| Crystal | Symmetry | System | Functional | Remark | Result |
|---|---|---|---|---|---|
| MgTiF6 | R-3 | Zr substituting for Ti, 1 in 4 | optPBE-vdW | doubtful: it includes the strain energy of another functional's geometry | substitutional energy -1.74 eV |
| As1 Ga2 In2 Sb3 | P3m1 | - | MACE-MPA-0 (machine-learned potential) | - | second-order elastic constant C$_{44}$ 19.04 GPa; ν$_H$ 0.297; hardness (Vickers, empirical estimate) 3.243 GPa; aggregate compressional wave velocity V$_P$ 3.733 km s⁻¹; polycrystalline transverse sound velocity 2.007 km s⁻¹; Debye temperature from elastic constants 211.2 K |